Simulation summary

Within r2SCAN, Mo1 Ru7 (P-6m2, #187) is found to have a volume of 14 Å³/atom.

Within r2SCAN, Gd2MgCo2 (Cmmm) is found to have a volume of 22 Å³/atom.

Within r2SCAN+rVV10, Mn2 S6 Zr1 (P-3m1, #164) is found to have a volume of 20 Å³/atom.

Cu2 In1 S1 Se2 (C2/m, #12) was studied in HSE06, where its volume equals 22 Å³/atom.

Ba1 Nb2 O11 V2 (R-3m, #166) was studied in r2SCAN, where its volume equals 16 Å³/atom.

Within r2SCAN, Cu2Al2SeS3 (C2) is found to have a volume of 19 Å³/atom.

Cd2SbI (I-42d) was studied in r2SCAN+rVV10, where its volume equals 37 Å³/atom.

ordered Sn0.25Ge0.75 (P-4m2, #115) was studied in PBEsol, where its volume equals 26 Å³/atom.

S2 Se1 Y4 (R-3m, #166) was studied in r2SCAN, where its volume equals 24 Å³/atom.

Ag16 Cd8 Cu1 O32 Si7 (P1, #1) was studied in r2SCAN, where its volume equals 14 Å³/atom.

Cu2HgGeTe3S (Cm) was studied in r2SCAN+rVV10, where its volume equals 26 Å³/atom.

O6 Pd1 Sr4 (R-3c, #167) was studied in r2SCAN, where its volume equals 15 Å³/atom.

TlSrAsO4 (P212121) was studied in r2SCAN, where its volume equals 16 Å³/atom.

Within r2SCAN+rVV10, RbZnAuS2 (Cmme) is found to have a volume of 24 Å³/atom.

Fe5 Pt4 (I4/mmm, #139) was studied in r2SCAN, where its volume equals 14 Å³/atom.

Within HSE06, Al2 Ga1 N3 (Cm, #8) is found to have a volume of 11 Å³/atom.